Computed values

sapphire (Al2O3), Fe_i defect, defect charge +3, spin magnetic moment 1 μ_B by DFT (r2SCAN) -> distance from Fe to O (the 4 nearest O) 1.89 Å, stretching force constant between Fe and O (the 4 nearest O) 11.5 eV/Å², distance from Fe to O (the 5th to 6th nearest O) 1.90 Å, stretching force constant between Fe and O (the 5th to 6th nearest O) 11.6 eV/Å², distance from Fe to Al (the 2 nearest Al) 2.26 Å, stretching force constant between Fe and Al (the 2 nearest Al) 10.1 eV/Å²